| Formula | Symmetry | experiment | Method | Result |
|---|---|---|---|---|
| triclinic Li₆V₅O₁₂ | P1, No. 1 | - | r²SCAN+U shifted to the HSE06 gap | refractive index in the long-wavelength limit 2.60; electronic part of the relative permittivity (ε_el) 6.77; n at 589 nm 2.54; optical birefringence (λ → ∞) 0.545; Δn at 589 nm 1.127; threshold energy for direct absorption of 1 per micrometer 1.48 eV |
| C10H8N4O2 | P21/c | - | r²SCAN+rVV10 shifted to the HSE06 gap | refractive index in the long-wavelength limit 2.04; electronic part of the relative permittivity (ε_el) 4.18; n at 589 nm 2.49; optical birefringence (λ → ∞) 0.900; Δn at 589 nm 1.541; threshold energy for direct absorption of 1 per micrometer 2.32 eV |
| monoclinic AgPuTeSe | C2/m, No. 12 | - | r²SCAN+rVV10 shifted to the HSE06 gap | refractive index in the long-wavelength limit 2.86; electronic part of the relative permittivity (ε_el) 8.21; n at 589 nm 3.32; optical birefringence (λ → ∞) 0.111; Δn at 589 nm 0.338; threshold energy for direct absorption of 1 per micrometer 2.02 eV |
| trigonal MgZnW₂N₄ | P3̄m1, No. 164 | - | r²SCAN shifted to the HSE06 gap | refractive index in the long-wavelength limit 3.18; electronic part of the relative permittivity (ε_el) 10.1; n at 589 nm 3.48; optical birefringence (λ → ∞) 0.609; Δn at 589 nm 0.859; threshold energy for direct absorption of 1 per micrometer 2.64 eV |
| In2Nb3Cl9 | C2/m | - | r²SCAN shifted to the HSE06 gap | refractive index in the long-wavelength limit 2.54; electronic part of the relative permittivity (ε_el) 6.44; n at 589 nm 2.20; optical birefringence (λ → ∞) 0.016; Δn at 589 nm 0.106; threshold energy for direct absorption of 1 per micrometer 1.48 eV |
| trigonal YSc₂N₃ | P3̄m1, No. 164 | - | r²SCAN shifted to the HSE06 gap | refractive index in the long-wavelength limit 2.95; electronic part of the relative permittivity (ε_el) 8.69; n at 589 nm 3.47; optical birefringence (λ → ∞) 0.018; Δn at 589 nm 0.019; threshold energy for direct absorption of 1 per micrometer 1.77 eV |
| tetragonal RbNaNpO₄ | I4mm, No. 107 | - | r²SCAN shifted to the HSE06 gap | refractive index in the long-wavelength limit 1.82; electronic part of the relative permittivity (ε_el) 3.31; n at 589 nm 1.86; optical birefringence (λ → ∞) 0.018; Δn at 589 nm 0.001; Abbe coefficient 26 |
| monoclinic Na₆Mg(SO₄)₄ | P2₁/c, No. 14 | refractive index = 1.488 (vanthoffite, single crystal, at 589 nm), size of the birefringence = 0.004 (vanthoffite, single crystal, at 589 nm) | r²SCAN shifted to the HSE06 gap | refractive index in the long-wavelength limit 1.52; electronic part of the relative permittivity (ε_el) 2.32; n at 589 nm 1.53; optical birefringence (λ → ∞) 0.004; Δn at 589 nm 0.004; Abbe coefficient 86 |